Computed values

Task: estimate the r2SCAN+U with independent particles and HSE06's gap, where absorption reaches 1 per μm result for NiO (space group Fm-3m) (gap: HSE06, wavelength: 207, thickness: 500) (remark: by direct transitions alone, 0.51 eV above the indirect gap).
Answer: photon energy at which absorption reaches 1 per μm 4.99 eV

Task: estimate the r2SCAN with independent particles and HSEsol's gap, where absorption reaches 1 per μm result for InAsS3 (space group Cmc21) (gap: own, wavelength: 1064, thickness: 500) (remark: by direct transitions alone, 0.71 eV above the indirect gap).
Answer: photon energy at which absorption reaches 1 per μm 2.16 eV

Q: What does r2SCAN+U with independent particles and r2SCAN+U's gap, where absorption reaches 1 per μm give for CuZnW2O8 (space group P1) (remark: by direct transitions alone, 0.12 eV above the indirect gap)?
A: The photon energy at which absorption reaches 1 per μm is 1.32 eV.

Task: estimate the r2SCAN+U with independent particles and r2SCAN+U's gap, where absorption reaches 1 per μm result for O₁₇V₉ (space group P1̄, triclinic) (remark: by direct transitions alone, 0.29 eV above the indirect gap).
Answer: photon energy at which absorption reaches 1 per μm 0.34 eV

Q: What does r2SCAN with independent particles and HSE06's gap, where absorption reaches 1 per μm give for Ca₃LiO₆Ru (space group R3̄c, rhombohedral) (gap: HSE06, wavelength: 193, thickness: 500)?
A: The photon energy at which absorption reaches 1 per μm is 2.85 eV.

Task: estimate the r2SCAN+U with independent particles and r2SCAN+U's gap, where absorption reaches 1 per μm result for beta-FeMoO4 (space group C2/m).
Answer: photon energy at which absorption reaches 1 per μm 2.09 eV

Task: estimate the r2SCAN with independent particles and HSE06's gap, where absorption reaches 1 per μm result for stannite Cu2ZnGeS4 (space group I-42m).
Answer: photon energy at which absorption reaches 1 per μm 1.74 eV

Q: What does r2SCAN+U with independent particles and r2SCAN+U's gap, where absorption reaches 1 per μm give for O₁₂W₂Y₅ (space group C2/m, monoclinic) (remark: by direct transitions alone, 0.23 eV above the indirect gap)?
A: The photon energy at which absorption reaches 1 per μm is 1.50 eV.

Task: estimate the r2SCAN with independent particles and HSE06's gap, where absorption reaches 1 per μm result for Sr2YSbO6 (space group P21/c) (remark: by direct transitions alone, 0.41 eV above the indirect gap).
Answer: photon energy at which absorption reaches 1 per μm 6.18 eV

Task: estimate the r2SCAN with independent particles and HSE06's gap, where absorption reaches 1 per μm result for Ga₂O₄Sr (space group P2₁/c, monoclinic) (gap: HSE06, wavelength: 589, thickness: 500).
Answer: photon energy at which absorption reaches 1 per μm 5.02 eV

Task: estimate the r2SCAN+U with independent particles and r2SCAN+U's gap, where absorption reaches 1 per μm result for NiO₁₀S₂V₂ (space group P1̄, triclinic) (gap: own, wavelength: 564, thickness: 200) (remark: by direct transitions alone, 0.10 eV above the indirect gap).
Answer: photon energy at which absorption reaches 1 per μm 1.92 eV

Task: estimate the r2SCAN with independent particles and HSE06's gap, where absorption reaches 1 per μm result for wurtzite OZn (space group P6₃mc, hexagonal).
Answer: photon energy at which absorption reaches 1 per μm 2.52 eV